KTl$_{4}$Br$_{5}$ (Immm), selenium replacing bromine (site 1 of 3), 1-in-15 replacement by HSE06 (remark: doubtful: it includes the strain energy of another functional's geometry) → energy of substitution 2.63 eV
Ti$_{2}$Rh$_{4}$Ni$_{2}$B (I4/mmm), vanadium replacing titanium, 1-in-8 replacement by vdW-DF3-opt1 → DOS near E$_{F}$ (about ±0.4 eV) 0.588 states/eV per atom
Zr5Al2Sn (Fmmm), Sc substituting for Zr (14-fold site), 1 in 20 by HSE06 → DOS near E$_{F}$ (about ±0.4 eV) 0.826 states/eV per atom
Cs$_{2}$GeSe$_{4}$ (P$\bar{1}$), neutral vacant cesium site (site 1 of 2), simulation box of 28 atoms by r2SCAN → average outward movement of the atoms coordinating the defect site 0.033 Å, largest atomic shift in the host crystal 0.201 Å